Computed values

We ran DFT (PBE) on YLaO3 in P3m1 (remark: doubtful: it includes the strain energy of another functional's geometry) and found that its formation energy per atom is -3.4 eV atom⁻¹.
When MgCu4Si in P-6m2 (at 10 GPa) is calculated with DFT (PBEsol), the density of states N(E) averaged over approximately EF ± 0.2 eV is 0.140 states/eV per atom.
When Na4NiFe2O6 in C2/m is calculated with PBE+U, the cell volume per atom is 14 Å3/atom.
We ran DFT-LDA on CdCuPb2O4 in P4/mmm (at 1.5 GPa) and found that its density of states N(E) averaged over approximately EF ± 0.2 eV is 0.112 states/eV per atom.
When GaInO3 II is calculated with PET-OMat-S (machine-learned potential) (remark: without LO-TO splitting), the highest optical phonon frequency at Γ is 626 cm-1.
When Fe3Lu2YO9 in Cmc21 is calculated with r2SCAN meta-GGA, the magnetic moment is 0.0 Bohr magnetons per atom.
We ran DFT (PBEsol) on Al2KRbH8 in Cmmm and found that its orientationally averaged effective hole mass (harmonic average) is 0.800 m₀.
When NbHfO4 in P-4m2 (+3.6% uniaxial deformation along [001]) is calculated with DFT (PBEsol), the density of states N(E) averaged over approximately EF ± 0.2 eV is 0.655 states/eV per atom, the elastic strain energy is 10.89 meV per atom and the uniaxial stress (+ tensile, − compressive) is 9.125 GPa.